DFT results

| compound | case | method | remark | result |
|---|---|---|---|---|
| TS for inward diffusion of B at Si-terminated ZrSi2(021) | axes c < a < b, 1.6 B atoms/nm², between its most stable site up to 2.58 Å deep and that 2.58 to 5.16 Å deep | rev-vdW-DF2 | the saddle leads to a state with a displaced host atom | perpendicular height of boron measured from the outermost atoms of the clean surface -4.56 Å; distance from the boron atom to its nearest silicon neighbor 1.94 Å; distance from the boron atom to its nearest zirconium neighbor 2.55 Å; net charge on boron (Bader partitioning) -1.36 e |
| m-HfO2 | C_O–Lu_Hf complex, ground-state structure at each charge state q | DFT-HSE06 | the supercell may bias an open shell's anisotropy; not checked against measurements | minimum principal component of the elastic dipole tensor for q = 0 (positive = expansive) 3.6 eV; middle principal value of the elastic dipole tensor Pij at q = 0 (positive = expands the crystal) 10.2 eV; largest principal value of the elastic dipole tensor in charge state 0 (positive for lattice expansion) 17.7 eV |